{"compound": "SrPt4B", "space_group": "#191", "system": "substitutional Pd impurity at the Pt site (Pd_Pt) (6-fold site), 1 in every 24 substituted", "method": "r2SCAN meta-GGA", "DOS within ~0.4 eV of E_F [states/eV per atom]": 0.463}